Simulation summary

With DFT (r2SCAN), we obtain for KLiPb2S3 in Cm a lowest zone-center optical phonon frequency (negative if imaginary) of 40.74 cm-1, an average electronic part of the relative permittivity of 5.518 and a n$_{avg}$ (long-wavelength limit, mean over directions) of 2.349.

Calculations on the rhenium iron silicide ReFe$_{2}$Si$_{3}$ in Cmmm with DFT-PBEsol yield a lowest zone-center optical phonon frequency (negative if imaginary) of 116.8 cm-1.